Computed values

[vdW-DF-cx] ordered Cd0.8Hg0.2S0.2Se0.2Te0.6 [Cm, no. 8]: energy of mixing ΔE_mix (reference states: Cd5SSeTe3 and Hg5SSeTe3, both in space group Cm) = -11.11 meV/atom